Calculated properties

compound & system & method & ¹⁴N quadrupole coupling constant e²qQ/h [MHz] & ∫(ρ↑ − ρ↓) dV over the atom's Voronoi cell [electrons] \\
\hline
beta-trisilicon tetranitride & carbon–boron defect pair (C_Si–B_Si), charge +1, spin 1, about Cs symmetry, nucleus: N with 3 Si at 1.73 to 1.75 Å, 2.79 Å from the atom with the most spin, mean of 2 alike & r2SCAN on HSE06 geometries & -1.90 & 0.060 \\